Computed values

DFT (PBEsol) predicts that In2GeBr2I2 (C2/m) (remark: without LO-TO splitting) has a maximum zone-center phonon frequency (no LO-TO splitting) of 141 cm^-1.
vdW-DF-cx predicts that AgBa₂ReO₆ (Fm3̄m) (remark: without LO-TO splitting) has a maximum zone-center phonon frequency (no LO-TO splitting) of 818 cm^-1.
DFT (PBEsol) predicts that Rb₂V₂Br₅Cl (Amm2) (remark: not the ground state; without LO-TO splitting) has a maximum zone-center phonon frequency (no LO-TO splitting) of 305 cm^-1.
r2SCAN meta-GGA predicts that Zn₆S₂Se₃Te (P3m1) (remark: without LO-TO splitting) has a maximum zone-center phonon frequency (no LO-TO splitting) of 331 cm^-1.
DFT (PBEsol) gives ScTiNO2 (I212121) (remark: without LO-TO splitting) a maximum zone-center phonon frequency (no LO-TO splitting) of 864 cm^-1.
PET-OMat-S (machine-learned potential) gives Na4Ag2PSb (Amm2) (remark: without LO-TO splitting) a maximum zone-center phonon frequency (no LO-TO splitting) of 288 cm^-1.
r2SCAN meta-GGA predicts that YIn₂GaN₄ (P4̄2m) (in the YScIn₂N₄ lattice) (remark: without LO-TO splitting) has a maximum zone-center phonon frequency (no LO-TO splitting) of 590 cm^-1.
DFT (PBEsol) predicts that ordered BeAs₀.₅P₃.₅ (P1) (remark: without LO-TO splitting) has a maximum zone-center phonon frequency (no LO-TO splitting) of 593 cm^-1.
r2SCAN meta-GGA gives ZrPd3Au2 (Cmmm) (+2% biaxial strain in the (001) plane) (remark: without LO-TO splitting) a maximum zone-center phonon frequency (no LO-TO splitting) of 189 cm^-1.
r2SCAN meta-GGA gives B2NP (P-4m2) (remark: without LO-TO splitting) a maximum zone-center phonon frequency (no LO-TO splitting) of 988 cm^-1.
r2SCAN meta-GGA gives TlLiZn₃O₄ (Cm) (remark: without LO-TO splitting) a maximum zone-center phonon frequency (no LO-TO splitting) of 609 cm^-1.
DFT-LDA gives L12 ZrRh₃ (Pm3̄m) (remark: without LO-TO splitting) a maximum zone-center phonon frequency (no LO-TO splitting) of 223 cm^-1.